Al2GaZn (space group R3m); r2SCAN+rVV10, from the Fermi surface; mean plasma frequency 10.91 eV
In3SiS4 (space group I-43m); r2SCAN, from the Fermi surface; mean plasma frequency 2.55 eV
NdLiTe5Se (space group P21/m); r2SCAN, from the Fermi surface; mean plasma frequency 7.10 eV
NiCs6As2 (space group Cmcm); r2SCAN, from the Fermi surface; mean plasma frequency 1.76 eV
PtSi2 (space group Pnnm); r2SCAN, from the Fermi surface; mean plasma frequency 3.96 eV
mitrofanovite Pt3Te4 (space group R-3m); r2SCAN+D4, from the Fermi surface; mean plasma frequency 4.40 eV
Sn2Sb (space group R-3m); r2SCAN+rVV10, from the Fermi surface; mean plasma frequency 1.37 eV
Ga14Au8K (space group I4mm); r2SCAN+rVV10, from the Fermi surface; mean plasma frequency 5.13 eV
Sn2SbSe (space group R-3m); r2SCAN, from the Fermi surface; mean plasma frequency 6.15 eV
ScBiSe2 (space group R-3m); r2SCAN+rVV10, from the Fermi surface; mean plasma frequency 4.09 eV
HgScHo (space group Pnma); PBEsol, from the Fermi surface; mean plasma frequency 1.43 eV
Sc3S4 (space group R-3m); r2SCAN, from the Fermi surface; mean plasma frequency 2.51 eV